First-principles data

- Rb₂InScS₄ (P2/m): DFT-PBEsol elastic Debye temperature 298.1 K